Calculated properties

With HSE, we obtain for CdAlAsSe (R3m) a calculated smallest direct band-gap energy Eg,dir of 1.96 eV and a calculated band gap with SOC of 1.84 eV.

With HSE, we obtain for Ca3 Cl10 Cs4 (I4/mmm, no. 139) a calculated smallest direct band-gap energy Eg,dir of 6.82 eV and a calculated band gap with SOC of 6.63 eV.